DFT results

crystal, symmetry, functional, remark, ω_max(Γ) [1/cm]
tetragonal AgGaO4Zn2, I-42m, r2SCAN meta-GGA, without LO-TO splitting, 652
cubic AlAs8Ga7, F-43m, r2SCAN meta-GGA, without LO-TO splitting, 361